Computed values

## single Cd adatom on free-standing pristine graphene
rev-vdW-DF2 on r²SCAN+rVV10 geometries results
remark: the same calculation in r2SCAN+rVV10 missed its lab check
adsorption energy at the most stable site, relative to the isolated atom (positive = bound): 0.14 eV
ETS (through-sheet penetration, free atom = 0): 12.51 eV

## one Y atom on free-standing pristine monolayer 1T-PtS2
HSE06+rVV10 on r²SCAN+rVV10 geometries results
remark: the same calculation in r2SCAN+rVV10 missed its lab check
adsorption energy at the most stable site, relative to the isolated atom (positive = bound): 6.25 eV
ETS (through-sheet penetration, free atom = 0): -3.15 eV

## Al (Fm-3m), Mn on one Al site paired with F displaced from the center of a second, vacant Al site, 108-site supercell
PBEsol on rescaled r²SCAN geometries results
remark: the same calculation in r2SCAN missed its lab check on indium's pairs in Cu and Ag; takes r2SCAN's k-mesh correction, which is too large for this functional; may include binding to the vacancy beside F; may not be converged with the k-mesh
binding energy (most stable structure identified, positive for attraction and negative for repulsion): 0.103 eV

## single K atom on freestanding pristine monolayer 1T-PtS2
rev-vdW-DF2 on r²SCAN+rVV10 geometries results
remark: the same calculation in r2SCAN+rVV10 missed its lab check
adsorption energy at the most stable site, relative to the isolated atom (positive = bound): 2.01 eV
ETS (through-sheet penetration, free atom = 0): 4.06 eV

## Cu (Fm-3m), B_i–F_Cu defect pair, 108-site supercell
RPBE on rescaled r²SCAN geometries results
remark: not checked against measurements; the lone B has another site of nearly the same energy; the interaction reaches far, so further shells and periodic images may matter
binding energy (most stable structure identified, positive for attraction and negative for repulsion): 0.829 eV

## one W atom on free-standing monolayer h-BN with a V_B + 3 O complex (single B vacancy, 3 rim atoms replaced by O)
r²SCAN+rVV10 results
remark: this method missed its lab check; a lower state that displaces an atom of the sheet isn't counted
adsorption energy at the most stable site, relative to the isolated atom (positive = bound): 0.36 eV
adsorption energy at the most stable site relative to bulk W, negative if more stable than the bulk: 8.00 eV
energy at the most stable site relative to an adatom on the pristine sheet: -0.02 eV

## one V atom on free-standing monolayer 1H-MoS2 with one Mo vacancy
HSE06+rVV10 on r²SCAN+rVV10 geometries results
remark: the same calculation in r2SCAN+rVV10 missed its lab check
adsorption energy at the most stable site, relative to the isolated atom (positive = bound): 12.12 eV
ETS (through-sheet penetration, free atom = 0): -6.34 eV
energy at the most stable site relative to an adatom on the pristine sheet: -10.12 eV
transition-state energy of through-layer migration, adatom on the pristine layer as reference: -4.33 eV

## individual Y atom on a free-standing graphene membrane with one C vacancy, its 3 undercoordinated neighbours replaced by N
rev-vdW-DF2 on r²SCAN+rVV10 geometries results
remark: the same calculation in r2SCAN+rVV10 missed its lab check
adsorption energy at the most stable site, relative to the isolated atom (positive = bound): 6.22 eV
energy at the most stable site relative to an adatom on the pristine sheet: -4.53 eV